Computed values

Task: estimate the GW (G0W0 from HSE06) result for CO2 [Pbcn] (at 1.5 GPa).
Answer: calculated VBM–CBM gap 10.89 eV

Task: estimate the HSE06+D3 result for C₈H₂I₄O₄ [C2/m] (at 4.5 GPa).
Answer: calculated VBM–CBM gap 2.66 eV